Crystal; Method; Remark; Result
cubic SiGe(110)/cubic InSb(110) heterojunction; r2SCAN+rVV10 with HSE06 band edges; -; "E_v(SiGe) - E_v(InSb) 0.428 eV; E_c(SiGe) - E_c(InSb) 1.35 eV"
Pnma Sb2S3(100) on F-43m GaN(110); r2SCAN+rVV10 with HSE06 band edges; -; "E_v(Sb2S3) - E_v(GaN) 0.592 eV; E_c(Sb2S3) - E_c(GaN) -0.627 eV"
R-3c Al2O3(11-23) on F-43m BN(100); r2SCAN+rVV10 with HSE06 band edges; -; "E_v(Al2O3) - E_v(BN) -3.13 eV; E_c(Al2O3) - E_c(BN) -0.722 eV"
rock-salt NiO(100)/cubic GaAs(100) heterojunction; r2SCAN+rVV10 with HSE06 band edges; -; "E_v(NiO) - E_v(GaAs) -1.92 eV; E_c(NiO) - E_c(GaAs) 1.40 eV"
cubic CdS(100)/orthorhombic Cs2Se3(010) heterojunction; r2SCAN+rVV10 with HSE06 band edges; -; "E_v(CdS) - E_v(Cs2Se3) 0.0227 eV; E_c(CdS) - E_c(Cs2Se3) 0.495 eV"
rhombohedral Al2O3(0001)/hexagonal PbI2(0001) [4H polytype] heterojunction; r2SCAN+rVV10 with HSE06 band edges; -; "E_v(Al2O3) - E_v(PbI2) 0.755 eV; E_c(Al2O3) - E_c(PbI2) 6.75 eV"
rhombohedral Ba2BiSbO6(11-20)/cubic InP(110) heterojunction; r2SCAN+rVV10 with HSE06 band edges; -; "E_v(Ba2BiSbO6) - E_v(InP) -0.915 eV; E_c(Ba2BiSbO6) - E_c(InP) 0.404 eV"
tetragonal Ca4As2O(001)/hexagonal MoTe2(0001) heterojunction; r2SCAN+rVV10 with HSE06 band edges; -; "E_v(Ca4As2O) - E_v(MoTe2) 0.802 eV; E_c(Ca4As2O) - E_c(MoTe2) 1.45 eV"
orthorhombic BaTiO3(100)/tetragonal ZrO2(001) heterojunction; r2SCAN+rVV10 with HSE06 band edges; -; "E_v(BaTiO3) - E_v(ZrO2) 0.906 eV; E_c(BaTiO3) - E_c(ZrO2) -1.27 eV"
tetragonal MgF2(100)/rhombohedral RbErS2(10-14) heterojunction; r2SCAN+rVV10 with HSE06 band edges; 4f levels left out; "E_v(MgF2) - E_v(RbErS2) -4.86 eV; E_c(MgF2) - E_c(RbErS2) 1.61 eV"
tetragonal YPO4(100)/tetragonal SnO2(101) heterojunction, lattice match 2; r2SCAN+rVV10 with HSE06 band edges; -; "E_v(YPO4) - E_v(SnO2) -0.560 eV; E_c(YPO4) - E_c(SnO2) 4.46 eV"
I4mm Pb2ZrTiO6(100) [perovskite (110)] on P42/mnm SnO2(100); r2SCAN+rVV10 with HSE06 band edges; -; E_v(Pb2ZrTiO6) - E_v(SnO2) 0.925 eV
monoclinic XeF4(11-1)/hexagonal MoSe2(0001) heterojunction, lattice match 2; r2SCAN+rVV10 with HSE06 band edges; -; "E_v(XeF4) - E_v(MoSe2) -3.96 eV; E_c(XeF4) - E_c(MoSe2) -0.717 eV"
tetragonal SrHBr(001)/cubic PbS(100) heterojunction, lattice match 2; r2SCAN+rVV10 with HSE06 band edges; -; "E_v(SrHBr) - E_v(PbS) -2.55 eV; E_c(SrHBr) - E_c(PbS) 1.78 eV"
rocksaline MgMoN2(10-12)/defect chalcopyrite ZnAl2Te4(100) heterojunction; r2SCAN+rVV10 with HSE06 band edges; -; "E_v(MgMoN2) - E_v(ZnAl2Te4) 0.612 eV; E_c(MgMoN2) - E_c(ZnAl2Te4) -0.305 eV"
cubic InSb(110)/cubic MgAl2O4(110) heterojunction; r2SCAN+rVV10 with HSE06 band edges; -; "E_v(InSb) - E_v(MgAl2O4) 3.47 eV; E_c(InSb) - E_c(MgAl2O4) -3.71 eV"